Simulation summary

| compound | symmetry | case | theory | remark | result |
|---|---|---|---|---|---|
| Zn4VTi | P4/mmm, No. 123 | - | DFT-PBEsol | - | lowest ω_opt(Γ) (< 0 if imaginary) 100.2 cm-1 |
| AlBa2SiP | P2_1/m, No. 11 | - | hybrid DFT (HSE06) | - | formation energy -0.72 eV atom⁻¹ |
| Zn3AuBa2 | Fmmm, No. 69 | neutral Au-site vacancy, vs. pure elements, 36 atoms/cell | hybrid DFT (HSE06) | doubtful: it includes the strain energy of another functional's geometry | formation energy E_f 1.66 eV |
| Sr4RhAg2 | C2/m | (110) surface, 13.2 Å film | r2SCAN+rVV10 | - | electron work function 2.67 eV |
| Sc2I3 | C2/m, No. 12 | - | HSE06+D3(BJ) | - | calculated largest eigenvalue gap in the neighborhood of the Fermi level 0.881 eV; calculated ε(lowest unoccupied) − ε(highest occupied) 0.881 eV |
| V3SrO8(100) | C2/m, No. 12 | 8.6 Å thick | DFT-PBEsol | - | VBM depth below vacuum 5.22 eV |
| Bi3GaHf2 | P-4m2, No. 115 | neutral O at an interstitial site, vs. pure elements, 24 atoms/cell | DFT (r2SCAN) | - | formation energy E_f -3.17 eV |
| In3Pd4 | R-3, No. 148 | - | DFT (LDA) | - | density of electronic states g(E) within roughly 0.4 eV on either side of the Fermi level 0.374 states/eV per atom |